Calculated properties

transition-state theory on rev-vdW-DF2//r2SCAN+rVV10 gives hydridodimethylaluminium adsorbed on bare TiN(100) (1.16 nm² cell) (remark: not checked against measurements) an Arrhenius E_des for intact molecular desorption at 250 °C of 2.11 eV, a log10[k_des,mol (s⁻¹)] at 150 °C of -6.0, a log10[k_des,mol (s⁻¹)] at 250 °C of -1.2, a log10[k_des,mol (s⁻¹)] at 350 °C of 2.0 and a log10[k_des,mol (s⁻¹)] at 450 °C of 4.4.
transition-state theory on ωB97M-V//r2SCAN+rVV10 gives ZrCl4 adsorbed on NH2/NH-terminated amorphous Si3N4 (4.3 NH2/nm², 4.3 NH/nm²) (1.16 nm² cell) (remark: not checked against measurements; one patch of a glass that a learned potential made; the slab has a lower form) an Arrhenius E_des for intact molecular desorption at 250 °C of 2.17 eV, a log10[k_des,mol (s⁻¹)] at 150 °C of -8.1, a log10[k_des,mol (s⁻¹)] at 250 °C of -3.1, a log10[k_des,mol (s⁻¹)] at 350 °C of 0.2 and a log10[k_des,mol (s⁻¹)] at 450 °C of 2.6.
transition-state theory on r2SCAN+rVV10 gives RuO4 adsorbed on a full inhibitor layer of butyltrihydroxysilane (bound by Si(nBu)(OH)3 → SiC4H11O3* + H*; 2.8 per nm²), less one molecule per cell, on methylated a-SiO2 slab modeling SiOCH, bearing 2.8 Si-CH3 groups and 1.4 OH groups per nm² (1.45 nm² cell) (remark: not checked against measurements; one patch of a glass that a learned potential made; the slab may have a lower form; with estimated vibrations) an Arrhenius E_des for intact molecular desorption at 250 °C of 0.72 eV, a log10 of the prefactor of molecular desorption in s⁻¹ at 250 °C of 15.4, a log10[k_des,mol (s⁻¹)] at 150 °C of 6.8, a log10[k_des,mol (s⁻¹)] at 250 °C of 8.5 and a log10[k_des,mol (s⁻¹)] at 350 °C of 9.6.
transition-state theory on optB88-vdW//r2SCAN+rVV10 predicts that HfCl4 adsorbed on a full inhibitor layer of trichloro(propyl)silane (bound by Si(nPr)Cl3 → SiC3H7Cl* + 2 Cl*; 1.3 per nm²), less one molecule per cell, on clean (0001) facet of Ru (1.57 nm² cell) (remark: not checked against measurements; with estimated vibrations) has an Arrhenius E_des for intact molecular desorption at 250 °C of 2.44 eV, a log10[k_des,mol (s⁻¹)] at 150 °C of -11.5, a log10[k_des,mol (s⁻¹)] at 250 °C of -6.0 and a log10[k_des,mol (s⁻¹)] at 350 °C of -2.2.
transition-state theory on HSE06-D3(BJ)//r2SCAN+rVV10 predicts that bis(ethylbenzene)molybdenum adsorbed on a full inhibitor layer of acetylacetone (enol) (bound by Hacac + OH* → C5H7O2* + H2O; 3.6 per nm²), less one molecule per cell, on a-Al2O3 with a surface OH coverage of 7.2 per nm² (1.11 nm² cell) (remark: not checked against measurements; crowded by its periodic images; one patch of a glass that a learned potential made; the slab has a lower form; with estimated vibrations) has an Arrhenius E_des for intact molecular desorption at 250 °C of 0.69 eV, a log10[k_des,mol (s⁻¹)] at 150 °C of 10.2, a log10[k_des,mol (s⁻¹)] at 250 °C of 11.8 and a log10[k_des,mol (s⁻¹)] at 350 °C of 12.8.
transition-state theory on r2SCAN+rVV10 predicts that PCl3 adsorbed on clean germanium (100) surface with p(2×2) ordering of buckled dimers (1.28 nm² cell) has an Arrhenius E_des for intact molecular desorption at 250 °C of 0.84 eV, a log10 of the prefactor of molecular desorption in s⁻¹ at 250 °C of 16.7, a log10[k_des,mol (s⁻¹)] at 150 °C of 6.7, a log10[k_des,mol (s⁻¹)] at 250 °C of 8.6, a log10[k_des,mol (s⁻¹)] at 350 °C of 9.9 and a log10[k_des,mol (s⁻¹)] at 450 °C of 10.8.
transition-state theory on r2SCAN+rVV10 predicts that MoO2Br2 adsorbed on a-Ta2O5 with a surface OH coverage of 4.7 per nm² (1.27 nm² cell) (remark: not checked against measurements; includes a surface proton's move; one patch of a glass that a learned potential made; the slab has a lower form) has an Arrhenius E_des for intact molecular desorption at 250 °C of 1.48 eV, a log10 of the prefactor of molecular desorption in s⁻¹ at 250 °C of 18.5, a log10[k_des,mol (s⁻¹)] at 150 °C of 0.9, a log10[k_des,mol (s⁻¹)] at 250 °C of 4.3, a log10[k_des,mol (s⁻¹)] at 350 °C of 6.6 and a log10[k_des,mol (s⁻¹)] at 450 °C of 8.2.
transition-state theory on rev-vdW-DF2//r2SCAN+rVV10 predicts that tricarbonyl(trimethylenemethane)ruthenium adsorbed on a full inhibitor layer of bis(dimethylamino)dimethylsilane (bound by SiMe2(NMe2)2 → SiC4H12N* + C2H6N*; 1.3 per nm²) on pristine C54-TiSi2(001) (1.57 nm² cell) (remark: not checked against measurements; the slab has a lower form; with estimated vibrations) has an Arrhenius E_des for intact molecular desorption at 250 °C of 0.86 eV, a log10[k_des,mol (s⁻¹)] at 150 °C of 8.9, a log10[k_des,mol (s⁻¹)] at 250 °C of 10.9 and a log10[k_des,mol (s⁻¹)] at 350 °C of 12.2.
transition-state theory on rev-vdW-DF2//r2SCAN+rVV10 gives MoCl5 adsorbed on a full inhibitor layer of butyl(dimethylamino)dimethylsilane (bound by SiMe2(nBu)(NMe2) → SiC8H20N* + ½ H2; 2.0 per nm²), less one molecule per cell, on clean (110) facet of W (1.48 nm² cell) (remark: not checked against measurements; its electronic state is in doubt; with estimated vibrations) an Arrhenius E_des for intact molecular desorption at 400 °C of 6.12 eV, a log10[k_des,mol (s⁻¹)] at 250 °C of -40.3, a log10[k_des,mol (s⁻¹)] at 400 °C of -27.1 and a log10[k_des,mol (s⁻¹)] at 550 °C of -18.8.
transition-state theory on rev-vdW-DF2//r2SCAN+rVV10 predicts that MoCl5 adsorbed on a full inhibitor layer of 1-octanethiol (bound by OctSH → C8H17S* + ½ H2; 5.9 per nm²), less one molecule per cell, on clean (110) facet of Mo (1.54 nm² cell) (remark: not checked against measurements; each molecule is taken to wait as the bound ion; it binds more strongly between the inhibitors; the adsorbed precursor is ionized, so this holds only at about one per cell; the reference layer relaxed to a lower form; with estimated vibrations) has an Arrhenius E_des for intact molecular desorption at 400 °C of 1.08 eV, a log10[k_des,mol (s⁻¹)] at 250 °C of 6.4, a log10[k_des,mol (s⁻¹)] at 400 °C of 8.8 and a log10[k_des,mol (s⁻¹)] at 550 °C of 10.2.
transition-state theory on optB88-vdW//r2SCAN+rVV10 predicts that tetrakis(dimethylamido)hafnium adsorbed on a full inhibitor layer of (dimethylamino)trimethylsilane (bound by SiMe3(NMe2) → SiC5H14N* + ½ H2; 1.8 per nm²), less one molecule per cell, on bare Pt(111) (1.67 nm² cell) (remark: not checked against measurements; with estimated vibrations) has an Arrhenius E_des for intact molecular desorption at 250 °C of 2.93 eV, a log10[k_des,mol (s⁻¹)] at 150 °C of -11.9, a log10[k_des,mol (s⁻¹)] at 250 °C of -5.2 and a log10[k_des,mol (s⁻¹)] at 350 °C of -0.7.
transition-state theory on HSE06-D3(BJ)//r2SCAN+rVV10 predicts that ethanol adsorbed on AlN(0001) with three NH2 and one NH3 per four surface Al atoms (1.00 nm² cell) (remark: not checked against measurements; the polar slab has an unscreened field) has an Arrhenius E_des for intact molecular desorption at 250 °C of 0.35 eV, a log10[k_des,mol (s⁻¹)] at 150 °C of 12.0 and a log10[k_des,mol (s⁻¹)] at 250 °C of 12.8.
transition-state theory on r2SCAN+rVV10 gives butanethiol adsorbed on Si(100)-(2×1) surface with one OH and one H per dimer and all OH groups aligned on one side of the row (1.18 nm² cell) (remark: not checked against measurements) an Arrhenius E_des for intact molecular desorption at 250 °C of 0.54 eV, a log10 of the prefactor of molecular desorption in s⁻¹ at 250 °C of 17.8, a log10[k_des,mol (s⁻¹)] at 150 °C of 11.3 and a log10[k_des,mol (s⁻¹)] at 250 °C of 12.6.
transition-state theory on ωB97M-V//r2SCAN+rVV10 gives bis(ethylcyclopentadienyl)ruthenium adsorbed on a full inhibitor layer of (dimethylamino)trimethylsilane (bound by SiMe3(NMe2) + H* → SiC3H9* + C2H7N; 3.4 per nm²) on amorphous TiO2 with 4.1 OH per nm² (1.46 nm² cell) (remark: not checked against measurements; one patch of a glass that a learned potential made; with estimated vibrations) an Arrhenius E_des for intact molecular desorption at 250 °C of 0.75 eV, a log10[k_des,mol (s⁻¹)] at 150 °C of 9.3, a log10[k_des,mol (s⁻¹)] at 250 °C of 11.0 and a log10[k_des,mol (s⁻¹)] at 350 °C of 12.2.
transition-state theory on r2SCAN+rVV10 predicts that Hf(NO3)4 adsorbed on hydroxylated m-ZrO2(-111) with 4.5 bridging OH/nm² (1.33 nm² cell) (remark: not checked against measurements; includes a rearrangement of the surface; the adsorbed molecule has a nearly broken bond) has an Arrhenius E_des for intact molecular desorption at 250 °C of 3.63 eV, a log10 of the prefactor of molecular desorption in s⁻¹ at 250 °C of 19.9, a log10[k_des,mol (s⁻¹)] at 150 °C of -23.4, a log10[k_des,mol (s⁻¹)] at 250 °C of -15.1, a log10[k_des,mol (s⁻¹)] at 350 °C of -9.5 and a log10[k_des,mol (s⁻¹)] at 450 °C of -5.5.
transition-state theory on optB88-vdW//r2SCAN+rVV10 gives butanethiol adsorbed on bare Cu(100) (1.01 nm² cell) (remark: not checked against measurements) an Arrhenius E_des for intact molecular desorption at 250 °C of 1.01 eV, a log10[k_des,mol (s⁻¹)] at 150 °C of 5.2, a log10[k_des,mol (s⁻¹)] at 250 °C of 7.5, a log10[k_des,mol (s⁻¹)] at 350 °C of 9.1 and a log10[k_des,mol (s⁻¹)] at 450 °C of 10.2.